[DFT-r2SCAN] CrMnGaC (P63mc): Re(ε) at 633 nm = 6.4, ε_2 at 633 nm = 27
[DFT-r2SCAN] Zr₂Fe₂Ir₂GaAl (P4̄m2, No. 115): 4d-projected local density of states at the Fermi level per eV per zirconium atom = 0.21, 3d-projected local density of states at the Fermi level per eV per iron atom = 0.60, 5d-projected local density of states at the Fermi level per eV per iridium atom = 0.27, 4s-projected local density of states at the Fermi level per eV per gallium atom = 0.023, 4p-projected local density of states at the Fermi level per eV per gallium atom = 0.18, 3p-projected local density of states at the Fermi level per eV per aluminum atom = 0.23
[DFT-r2SCAN] Mg₅Rh₆Bi (Cmmm, No. 65): perceptual lightness L* = 79, color coordinate a* = 1, CIELAB b* = 3, C* value in CIELAB color space = 3
[DFT-r2SCAN] K₂ThTeO₆ (Fm3̄m, No. 225): 3p orbital population per K atom (occupied states) = 6.0, band center ε_3p − E_VBM of occupied K states = -11.62 eV, 6d orbital population per Th atom (occupied states) = 1.5, band center ε_6d − E_VBM of occupied Th states = -2.79 eV, 5f orbital population per Th atom (occupied states) = 0.7, band center ε_5f − E_VBM of occupied Th states = -1.81 eV
[DFT-r2SCAN] Bi₂CrO₆ (P4₂/mnm, No. 136): enthalpy of formation = -1.35 eV atom⁻¹
[DFT-r2SCAN] Zr2TaMo (P4mm): electronic density of states at the Fermi level N(E_F) = 1.20 per eV per atom
[r2SCAN+U] MgV₃O₈ (P2₁/c, No. 14): elastic modulus c11 = 144 GPa, elastic modulus c12 = 71.9 GPa, elastic modulus c13 = 72.5 GPa, elastic modulus c22 = 185 GPa, elastic modulus c23 = 93.3 GPa, elastic modulus c33 = 169 GPa
[DFT-r2SCAN] ScMg₂Ir (Cmcm, No. 63): reflection dip wavelength λ_dip = 530 nm, reflectivity at the dip = 43 %
[r2SCAN+rVV10] C₁₄H₁₈N₄O₂S₂Si (C2, No. 5): elastic modulus c11 = 21.5 GPa, elastic modulus c12 = 8.1 GPa, elastic modulus c13 = 12.7 GPa, elastic modulus c22 = 24.9 GPa, elastic modulus c23 = 2.5 GPa, elastic modulus c33 = 14.5 GPa
[DFT-HSE06] rock-salt AmTe: theoretical band gap = 0.00 eV
[DFT-r2SCAN] Au₃Sn₂ (Fdd2, No. 43): intensity reflection coefficient at 450 nm = 74 %, intensity reflection coefficient at 550 nm = 76 %, intensity reflection coefficient at 633 nm = 75 %, intensity reflection coefficient at 650 nm = 75 %
[DFT-r2SCAN] La₂Au₄Al₃Ge (P4̄m2, No. 115): Re(ε) at 633 nm = -1.9, ε_2 at 633 nm = 21